Calculated properties

r2SCAN run on Cd1 N2 Si1 (space group Pna21, No. 33), (010) face finished: surface energy per unit area = 1.92 J/m²
r2SCAN run on O1 Zr2 (space group Pbcn, No. 60), (023) face finished: surface energy per unit area = 1.95 J/m²
r2SCAN run on N4 O2 Ti9 (space group P-3c1, No. 165), (11-23) face finished: surface energy per unit area = 2.06 J/m²
r2SCAN run on As1 Ti1 Zr1 (space group I4/mmm, No. 139), (110) face finished: surface energy per unit area = 1.84 J/m²
r2SCAN run on N1 Zr3 (space group P6322, No. 182), (11-20) face finished: surface energy per unit area = 2.12 J/m²
r2SCAN+rVV10 run on Bi1 Br48 Sb15 (space group Cm, No. 8), (31-1) face finished: surface energy per unit area = 0.16 J/m²
r2SCAN run on Ni1 P1 Ta2 (space group P21/m, No. 11), (100) face, spin-unpolarized finished: surface energy per unit area = 2.38 J/m²
r2SCAN run on Y6In2N (space group Fm-3m), (311) surface finished: surface energy per unit area = 1.16 J/m²
r2SCAN run on B24 Os1 Ti11 (space group R-3m, No. 166), (01-11) face finished: surface energy per unit area = 2.89 J/m²
r2SCAN+rVV10 run on alpha-sodium metavanadate (space group C2/c, No. 15), (010) face finished: surface energy per unit area = 0.50 J/m²
r2SCAN run on Ni2Te3O8 (space group C2/c), (111) surface finished: surface energy per unit area = 0.45 J/m²
r2SCAN run on V1 W1 Zr1 (space group Imma, No. 74), (103) face finished: surface energy per unit area = 2.53 J/m²
r2SCAN+rVV10 run on Co1 P1 Zr2 (space group P21/m, No. 11), (111) face finished: surface energy per unit area = 1.92 J/m²
r2SCAN run on Cu7MgIn8Te16 (space group I-4), (112) surface finished: surface energy per unit area = 0.37 J/m²
r2SCAN+rVV10 run on Cu3 Mg2 Rh1 (space group R-3m, No. 166), (02-21) face finished: surface energy per unit area = 1.69 J/m²
r2SCAN run on Cd1 Gd2 Pt2 (space group P4/mbm, No. 127), (100) face finished: surface energy per unit area = 1.18 J/m²
r2SCAN+rVV10 run on Ge2 Li1 Te3 (space group Pnma, No. 62), (100) face finished: surface energy per unit area = 0.24 J/m²
r2SCAN run on Zr2Zn2Al (space group Cmmm), (061) surface finished: surface energy per unit area = 1.83 J/m²
r2SCAN run on B6 La3 Ru8 (space group Fmmm, No. 69), (113) face finished: surface energy per unit area = 1.91 J/m²
r2SCAN run on Ca2 Ge2 Mn1 O7 (space group P-421m, No. 113), (102) face finished: surface energy per unit area = 0.88 J/m²
PBEsol run on YHf2B6 (space group P6/mmm), (10-12) surface finished: surface energy per unit area = 3.21 J/m²
r2SCAN run on Ga2 Ge1 Ni2 (space group P-3m1, No. 164), (01-11) face, spin-unpolarized finished: surface energy per unit area = 1.04 J/m²
r2SCAN+rVV10 run on Ta3Te4 (space group P63/m), (10-10) surface finished: surface energy per unit area = 0.65 J/m²
PBEsol run on Ca3 Ge4 Ir4 (space group I-43m, No. 217), (321) face finished: surface energy per unit area = 1.42 J/m²